Simulation summary

Ag2CuSn [Pmm2, no. 25], +0.5% uniaxial strain along [001]; DFT-LDA; computed band gap: 0.00 eV